The reaction [C2H3O2]* + Mo(CO)6 → [C2H3O2]Mo(CO)5* + CO at a full inhibitor layer of acetic acid (bound by AcOH + OH* → C2H3O2* + H2O; 3.4 per nm²) on amorphous SiO2 with 4.1 OH per 100 Å² of surface (1.45 nm² cell, gas at 10 Pa) was studied in transition-state theory on HSE06-D3(BJ)//r2SCAN+rVV10 (remark: not checked against measurements; one patch of a glass that a learned potential made; the slab has a lower form; with estimated vibrations), where its E_a for desorption of the gaseous product (Arrhenius, 250 °C) equals 0.13 eV and its log10 k_des (k_des in s⁻¹) for the gaseous product at 250 °C equals 12.3.